Calculated properties

[HSE06+D3(BJ)] Pt₂SnS₂Se₄ in P3m1, -0.75% [0001] uniaxial strain: electronic DOS in a window of about ±0.2 eV centered on the Fermi energy = 0.051 states/eV per atom, energy difference ΔE with respect to the unstrained lattice = 0.142 meV/atom, uniaxial tensile stress (negative in compression) = -0.265 GPa